{"formula": "Zn6Mg2S7Se", "sg": "P3m1, no. 156", "case": "zinc-site indium (site 3 of 6), 1 in 18", "xc": "GGA-PBEsol", "remark": "doubtful: the moment doesn't fit the electron count, so bands are partly filled on this k-mesh", "net spin magnetic moment per cell [μ_B]": 0.875, "maximum atom-resolved spin moment [μ_B]": 0.176}
{"formula": "B4 magnesium selenide", "case": "selenium-site germanium, 1 in 24", "xc": "r²SCAN", "net spin magnetic moment per cell [μ_B]": 2, "maximum atom-resolved spin moment [μ_B]": 0.708}
{"formula": "sodium scandium silver chloride Na2ScAgCl6", "sg": "R3, no. 146", "case": "neutral chlorine vacancy (site 1 of 2), 30-atom cell", "xc": "DD-RSH-CAM", "net spin magnetic moment per cell [μ_B]": 1}
{"formula": "discandium trisulfide (Sc2S3)", "sg": "Fddd, no. 70", "case": "sulfur-site tin (site 1 of 2), 1 in 24", "xc": "GGA-PBEsol", "remark": "doubtful: this method may have relaxed the cell to another structure than the given one", "net spin magnetic moment per cell [μ_B]": 0.165, "maximum atom-resolved spin moment [μ_B]": 0.039}
{"formula": "Zn4SSe2Te", "sg": "R3m", "case": "As substituting for S, 1 in 4", "xc": "HSE", "remark": "doubtful", "net spin magnetic moment per cell [μ_B]": 0.000, "maximum atom-resolved spin moment [μ_B]": 0.000}
{"formula": "cubic perovskite URbO3", "case": "rubidium-site cesium, 1 in 8", "xc": "LDA+U", "net spin magnetic moment per cell [μ_B]": 8, "maximum atom-resolved spin moment [μ_B]": 0.856}
{"formula": "InCuSi2O6", "sg": "R3, no. 146", "case": "silicon-site boron (site 1 of 2), 1 in 8", "xc": "r²SCAN", "net spin magnetic moment per cell [μ_B]": 1, "maximum atom-resolved spin moment [μ_B]": 0.332}
{"formula": "CdNa2SiSe4", "sg": "I-4, no. 82", "case": "silicon-site vanadium, 1 in 4", "xc": "r²SCAN", "net spin magnetic moment per cell [μ_B]": 0.999, "maximum atom-resolved spin moment [μ_B]": 1.099}
{"formula": "cadmium monosulfide (CdS)", "sg": "R3m, no. 160", "case": "neutral interstitial hydrogen atom, 24-atom cell", "xc": "DFT-LDA", "remark": "doubtful", "net spin magnetic moment per cell [μ_B]": 0.000, "maximum atom-resolved spin moment [μ_B]": 0.000}
{"formula": "Cs4FeO3", "sg": "P-1", "case": "neutral O interstitial, 32-atom cell", "xc": "r2SCAN+rVV10", "net spin magnetic moment per cell [μ_B]": 16, "maximum atom-resolved spin moment [μ_B]": 3.732}
{"formula": "scandium gallium aluminum nitride Sc4GaAl3N8", "sg": "Cm, no. 8", "case": "nitrogen-site silicon (site 6 of 8), 1 in 24", "xc": "r2SCAN+D3(BJ)-ATM", "net spin magnetic moment per cell [μ_B]": 1, "maximum atom-resolved spin moment [μ_B]": 0.068}
{"formula": "bismuth oxyselenide (Bi2O2Se)", "sg": "I4/mmm, no. 139", "case": "bismuth-site ruthenium, 6.25% Ru", "xc": "GGA-PBEsol", "net spin magnetic moment per cell [μ_B]": 3, "maximum atom-resolved spin moment [μ_B]": 1.935}
{"formula": "double perovskite CoSr2TeO6", "case": "cobalt-site nickel, 1 in 4", "xc": "r²SCAN", "net spin magnetic moment per cell [μ_B]": 11, "maximum atom-resolved spin moment [μ_B]": 2.637}
{"formula": "beta-Sr2SiO4", "sg": "P21/c", "case": "Hf substituting for Sr (8-fold site), 1 in 8", "xc": "BLYP", "net spin magnetic moment per cell [μ_B]": 1.985}
{"formula": "rhombohedral dibismuth triselenide", "sg": "R-3m, no. 166", "case": "bismuth-site tantalum, 1 in 14", "xc": "TM", "remark": "doubtful: the moment doesn't fit the electron count, so bands are partly filled on this k-mesh", "net spin magnetic moment per cell [μ_B]": 1.499, "maximum atom-resolved spin moment [μ_B]": 0.692}
{"formula": "yttrium vanadium oxide Y2VO5", "sg": "C2/c, no. 15", "case": "vanadium-site phosphorus, 1 in 4", "xc": "r²SCAN", "net spin magnetic moment per cell [μ_B]": 4, "maximum atom-resolved spin moment [μ_B]": 1.160}
{"formula": "wurtzite zinc monosulfide", "case": "zinc-site silver, 1 in 18", "xc": "r²SCAN", "remark": "doubtful", "net spin magnetic moment per cell [μ_B]": 0.414, "maximum atom-resolved spin moment [μ_B]": 0.075}
{"formula": "BaIrRhCu", "sg": "R3m", "case": "Ru substituting for Ir, 1 in 8", "xc": "r²SCAN", "remark": "doubtful", "net spin magnetic moment per cell [μ_B]": 9.569}
{"formula": "Al7GaN4P4", "sg": "Cm, no. 8", "case": "neutral nitrogen vacancy (site 1 of 4), 48-atom cell", "xc": "r²SCAN", "remark": "doubtful: the moment doesn't fit the electron count, so bands are partly filled on this k-mesh", "net spin magnetic moment per cell [μ_B]": 1.252, "maximum atom-resolved spin moment [μ_B]": 0.065}
{"formula": "LiNO3", "sg": "C2/c", "case": "Cl substituting for O, 1 in 18", "xc": "GGA-PBEsol", "remark": "doubtful: it relaxed to a cell whose proportions differ from the given one's by over 8%", "net spin magnetic moment per cell [μ_B]": 1, "maximum atom-resolved spin moment [μ_B]": 0.288}
{"formula": "monoclinic magnesium wolframate", "case": "oxygen-site bromine (next to 1 W), 1 in 16", "xc": "r²SCAN", "net spin magnetic moment per cell [μ_B]": 1}
{"formula": "tavorite VPO4F", "case": "vanadium-site iron, 1 in 4", "xc": "TASK", "net spin magnetic moment per cell [μ_B]": 7, "maximum atom-resolved spin moment [μ_B]": 4.321}
{"formula": "BaNiSe2O8", "sg": "R-3", "case": "neutral O interstitial, 36-atom cell", "xc": "r2SCAN+rVV10", "net spin magnetic moment per cell [μ_B]": 6, "maximum atom-resolved spin moment [μ_B]": 1.706}
{"formula": "potassium chromium oxide KCr3O8", "sg": "P-1, no. 2", "case": "neutral oxygen vacancy (site 2 of 3), 36-atom cell", "xc": "SCAN+rVV10", "net spin magnetic moment per cell [μ_B]": 11, "maximum atom-resolved spin moment [μ_B]": 2.736}